DFT results

surface reaction AlF(ads) → Al(ads) + F(ads) on Rh(211) by harmonic transition-state theory on rev-vdW-DF2 (remark: this method missed its lab check on barriers) -> log10(k_f/s⁻¹) at 200 °C -5.3, log10(k_f/s⁻¹) at 300 °C -2.2, log10(k_f/s⁻¹) at 400 °C 0.0, log10 of the reverse rate constant in s⁻¹ at 300 °C, per site at unit coverages 8.9, reactive sticking coefficient at 300 °C (log10) 0.0
cleavage of iodine from surface-bound SiI2OCH3, with SiIOCH3 and I both staying adsorbed, on TaSi2(10-12) terminated by silicon by harmonic transition-state theory on rev-vdW-DF2 (remark: this method missed its lab check on barriers; a pose with a barely broken bond is lower; the surface itself rearranges) -> log10 of the reverse rate constant in s⁻¹ at 300 °C, per site at unit coverages 6.7
substitutional Ta on the Ru site at the Σ3 (112)[1-10] symmetric tilt grain boundary of CsCl-type RuAl, Ru-site substitution at the loosest site, GB area per solute 0.87 nm² by r2SCAN (remark: not checked against measurements; the host has moments that may be an artifact) -> energy of the segregated solute minus that of the solute on a substitutional site in bulk RuAl 0.21 eV
OsY3 (space group Pnma), r2SCAN cell and atomic positions, with b > a > c by HSE06 + Boltzmann transport with a constant mean free path (remark: the same calculation in r2SCAN missed its lab check) -> apparent carrier concentration from the magnitude of the mean Hall coefficient at 295 K 1.21 ×10²² cm⁻³, Hall mobility μ_H at 295 K per nanometer of mean free path 1.56 cm2/V·s
In-Ga-Zn oxide (amorphous, 2:1:2 metal atomic ratio), Zn atom (neighbours O at 1.93, 1.95 and 1.97 Å; H at 1.71 Å; nearest metal Zn at 2.77 Å; 1.71 Å from the defect) at interstitial H (charge -1; as H on metal; nearest metals Zn at 1.7 Å, Zn at 1.7 Å, In at 2.7 Å, In at 3.2 Å and Zn at 3.4 Å) by LAK ΔSCF on r2SCAN geometries (remark: not checked against measurements; a learned potential made the glass; usually not the lowest form at this charge; without the cell's charged background, about 0.2 eV higher per unit of positive charge) -> XPS chemical shift ΔE_b of the Zn 2p level relative to its mean in the defect-free film -0.81 eV
gas-phase dissociative electron attachment e⁻ + AsCl2(NEtMe) → AsCl(NEtMe) + Cl⁻ by PBE0-D3(BJ)//ωB97X-D3(BJ) (remark: not checked against measurements) -> thermodynamic threshold (T = 0 K) -0.19 eV
bare, unpassivated (-111) surface of the monoclinic polymorph of ZrO2, surface Zr atom (bonded to 6 O, and to Cl of the adsorbate; 1.0 Å below the adsorbate-free surface's top heavy atom; one of 2 alike) beside intact adsorbed MoO2Cl2, coverage 0.75 × 10¹⁴ cm⁻² by PBEsol ΔSCF on r2SCAN+rVV10 geometries (remark: its lab check passed, but had no case like this; its calibration, in a metal, may not carry over; at best metastable, as a reacted form is lower; less sure for a transition metal in a compound) -> BE(Zr 3d5/2) relative to E_vac of the surface prior to adsorption (single-line experimental calibration) 186.46 eV
zincblende CdS (space group F-43m), Na interstitial defect (Na_i) by DD-RSH-CAM (remark: a lower state may be missing; this method missed its lab check) -> max. stable charge state q 1 e, minimum stable charge q_min 0.00 e